r2SCAN+rVV10 predicts that Ca2TlAsTe4 in Cm, No. 8 has a density of 5.72 g cm⁻³, a decomposition energy ΔEd (compound minus competing phases) of 29 meV atom⁻¹ and a cohesive energy of the solid of 3.49 eV/atom.